Calculated properties

r²SCAN predicts that CdAg2GeSe2S2 (C2) has a formation enthalpy of -0.41 eV/atom.